Crystal; Symmetry; Method; −∂ln ω/∂ln V of the highest-frequency phonon at Γ; Pressure coefficient of the highest zone-center phonon frequency [cm⁻¹ per GPa]; Maximum phonon frequency ω_max at the Gamma point (no NAC) [cm⁻¹]; Pressure-induced shift rate of the highest-frequency Raman peak [cm⁻¹ per GPa]; Bulk modulus from hydrostatic compression [GPa]; Blueshift of the highest-frequency Raman-active mode under 1% linear compression [cm⁻¹]
Ru4Si3; Pnma; r2SCAN; 1.77; 2.93; 402; 2.93; 243; 21.3